Calculated properties

Formula  Symmetry  Case  Theory  Remark  Result
B2 RuV  Pm3̄m, no. 221  Pt replacing vanadium (Pt(V)), 1/16 substitution  r²SCAN+rVV10  -  substitution energy -0.4 eV
GaCu₂Y₂(100) surface  Cmmm, no. 65  8.1-Å-thick slab  DFT (PBEsol)  -  DOS within ~0.2 eV of EF 0.855 states/eV per atom
SnMgSi₂O₆  R3, no. 146  freestanding sheet, 1L nanosheet  PBEsol+D3(BJ)  doubtful  E_vac − E_CBM 0.9 eV
Sn₂Zn₂Sr(010) surface  P2₁/m, no. 11  6.8-Å-thick slab  r2SCAN meta-GGA  -  mean nearest-neighbor separation 2.862 Å; slab thickness d between the centres of the outermost atoms 5.113 Å; shortest interatomic contact 2.657 Å
In₂PtIrMg₄(112̄0) surface  P6̄m2, no. 187  6.9-Å-thick slab  r2SCAN meta-GGA  -  specific surface energy 1.1 J m-2
MoTaS₃Se  R3m, no. 160  -  HSE06+D3(BJ)  -  DOS within ~0.4 eV of EF 0.306 states/eV per atom
InNb₃(110) surface  P4/mmm, no. 123  12.0-Å-thick slab  DFT (PBEsol)  -  DOS within ~0.2 eV of EF 0.876 states/eV per atom
Eu₂O₂S(101̄1) surface  P3̄m1, no. 164  8.9-Å-thick slab  HISS  doubtful  theoretical bandgap energy 1.1 eV